gaseous Al(CH2tBu)Cl2, name: dichloro(neopentyl)aluminium
functional: ωB97M-V//ωB97X-D3(BJ)
remark: not checked against measurements
electron affinity E(optimized neutral) − E(optimized anion): 0.72 eV
vertical photodetachment energy of the anion: 1.81 eV

gaseous SiMe2Cl2, name: dichlorodimethylsilane
functional: CCSD(T)//ωB97X-D3(BJ)
remark: the ion is at best metastable
electron affinity E(optimized neutral) − E(optimized anion): -0.18 eV

gaseous Ru(OH), name: hydroxoruthenium
functional: B2GP-PLYP-D3(BJ)//ωB97X-D3(BJ)
remark: not checked against measurements; a ground state's spin is unsure
electron affinity E(optimized neutral) − E(optimized anion): 0.99 eV

gaseous SeHEt, name: ethylhydridoselenium
functional: CCSD(T)//ωB97X-D3(BJ)
remark: not checked against measurements; the ion is at best metastable
adiabatic electron affinity EA_ad (anion fragments into a weakly bound complex): -0.33 eV
anion VDE (anion is a weakly bound complex of fragments): 2.28 eV

gaseous Sn(GeH3)Cl2, name: dichloro(germyl)tin
functional: ωB97M-V//ωB97X-D3(BJ)
remark: not checked against measurements
electron affinity E(optimized neutral) − E(optimized anion): 3.29 eV

gaseous GeCl2(Me-amd), name: dichloro(N,N'-dimethylacetamidinato)germanium
functional: ωB97M-V//ωB97X-D3(BJ)
remark: not checked against measurements
electron affinity (adiabatic, anion rearranged): 3.08 eV

gaseous CHF=CF, name: 1,2-difluorovinyl radical
functional: r2SCAN-D4//ωB97X-D3(BJ)
remark: this method's mean absolute error is over its lab check's limit
electron affinity E(optimized neutral) − E(optimized anion): 1.79 eV

gaseous ZnH(tBu), name: (tert-butyl)hydridozinc
functional: PBE0-D3(BJ)//ωB97X-D3(BJ)
remark: not checked against measurements; the ion is at best metastable
electron affinity E(optimized neutral) − E(optimized anion): -0.24 eV
vertical photodetachment energy of the anion: 0.38 eV

gaseous CuCp, name: (cyclopentadienyl)copper
functional: r2SCAN-D4//ωB97X-D3(BJ)
remark: not checked against measurements; a structure keeps a stray imaginary mode
electron affinity E(optimized neutral) − E(optimized anion): 1.06 eV
vertical photodetachment energy of the anion: 1.47 eV

gaseous NH2OH, name: hydroxylamine
functional: r2SCAN-D4//ωB97X-D3(BJ)
remark: not checked against measurements; the ion is at best metastable
adiabatic electron affinity EA_ad (anion fragments into a weakly bound complex): 0.06 eV
anion VDE (anion is a weakly bound complex of fragments): 2.47 eV

gaseous iPr-fmd, name: the neutral radical of the N,N'-diisopropylformamidinato ligand
functional: CCSD(T)//ωB97X-D3(BJ)
electron affinity E(optimized neutral) − E(optimized anion): 2.04 eV

gaseous COS, name: carbonyl sulfide
functional: CCSD(T)//ωB97X-D3(BJ)
remark: not checked against measurements; the ion is at best metastable
electron affinity E(optimized neutral) − E(optimized anion): -0.02 eV
vertical photodetachment energy of the anion: 1.32 eV